Computed values

formula	space group	case	method	remark	result	measured
Co2MnAl	P4/mmm	-	SevenNet-0 (machine-learned potential)	-	elastic constant C44 106.6 GPa; Poisson's ratio (Hill average) 0.346; longitudinal speed of sound in a polycrystal 6.317 km/s; transverse speed of sound in a polycrystal 3.062 km/s; elastic Debye temperature 447.9 K	-
Sn₅SSe₃Te	I4mm	-	HSE06	-	calculated band gap 0.26 eV	-
3R-silver aluminium oxide	-	-	AFQMC	-	cohesive energy 5.186 eV/atom	-
calcia	F4̄3m	-	RPA@r2SCAN	-	formation energy -2.95 eV per atom	CaO (cubic, Fm-3m): formation enthalpy = -3.29 eV/atom (298 K)
NbAsS	Immm	at the lattice parameters of NbPS	r2SCAN	-	mean distance to the nearest neighbour 2.454 Å; mean distance from the As site to its 6 nearest neighbours 2.547 Å	-
TiSi₃C₄	R3m	-	PET-OMAD-S (machine-learned potential)	-	lowest optical phonon at the zone centre (negative if imaginary) 109.2 cm⁻¹	-
AgCu2PS4	Pmn21	-0.8% biaxial strain in the (001) plane	r2SCAN	without LO-TO splitting	highest zone-center phonon 506 cm⁻¹	-
Hf₃SiO₈	I4̄2m	-	HSE06	-	calculated band gap 6.30 eV	-
B₃PAsSb	P3m1	-0.8% uniaxial strain parallel to [0001]	MACE-MPA-0 (machine-learned potential)	-	volume 14.6 Å³ per atom	-
Sn₂HfS₄Se₂	P3̄m1	-	HISS	-	calculated band gap 1.80 eV	-
ordered Mg₀.₇₅Zn₀.₂₅O	P3m1	under biaxial strain of -0.75% in the (0001) plane	r2SCAN	-	strain normal to the (0001) plane 0.592 %	-
Pt₂RhCu₃ intermetallic	P4/mmm	-	r2SCAN	-	volume 13.3 Å³ per atom	-
Nb₂V₂CN₃	Pmm2	-	r2SCAN	-	phonon-limited resistivity at 300 K 45.5 μΩ cm	-
molybdenum tin sulfide MoSnS₄	I4̄	-	evGW0@PBEsol	doubtful	calculated smallest direct gap 0.761 eV	-
niobium palladium antimonide NbPd₆Sb	P4/mmm	-	r2SCAN	-	volume 15.8 Å³ per atom	-
lanthanum iron aluminum oxide La₂FeAlO₆	I4/m	under biaxial strain of +1.5% in the (001) plane	SevenNet-0 (machine-learned potential)	not the ground state	energy relative to the unstrained cell 4.066 meV/atom; mean in-plane stress, positive in tension 3.618 GPa	-
ZnHfN2	P3m1	at 10 GPa	HSE06	-	calculated band gap 3.42 eV	-
3R-copper indium oxide	-	uniaxial strain ∥ [0001]: +1%, transverse dimensions constant	HSE06	-	calculated band gap 1.59 eV	-
Mg₂AuAg intermetallic	Fm3̄m	-	r2SCAN+SOC	-	volume 17.5 Å³ per atom	-
PdAu₂Sn₄ intermetallic	R3̄m	+3% uniaxial strain parallel to [0001]	r2SCAN+SOC	-	density of states within about 0.2 eV of the Fermi level 0.398 states/eV per atom; energy relative to the unstrained cell 4.100 meV/atom; uniaxial stress, positive in tension 1.908 GPa	-
sodium calcium bismuth oxide NaCa₂BiO	P4/mmm	-	PBEsol	-	formation energy -1.61 eV per atom	-
ordered Ba₀.₅Ca₁.₅Zn	P4mm	-	PET-OMat-S (machine-learned potential)	-	elastic constant C44 13.43 GPa; Poisson's ratio (Hill average) 0.223; longitudinal speed of sound in a polycrystal 3.453 km/s; transverse speed of sound in a polycrystal 2.061 km/s; elastic Debye temperature 210.7 K	-
Ti₆PdSn₂ intermetallic	P6̄2m	-	HSE06	-	formation energy -0.35 eV per atom	-
Mg₃Sb₂O₈	R3̄m	-	BLYP	-	mean electronic relative permittivity 3.605; long-wavelength refractive index (mean over directions) 1.899; birefringence (extraordinary less ordinary index) 0.081	-